DFT results

Calculations on Ca₂Ag₂BiSb (space group Pmc2₁) with r2SCAN yield a mean interatomic distance between bismuth and its 9 nearest neighbouring atoms of 3.139 angstrom.